Au2Ag3NiIn2 (Amm2); PBEsol (remark: without LO-TO splitting); ω_max(Γ): 180 cm⁻¹